Calculated properties

Pd6SnSbTe (I4mm); r2SCAN; volume 18.8 Å^3/atom
ScAl2CON (P63mc); r2SCAN; volume 11.2 Å^3/atom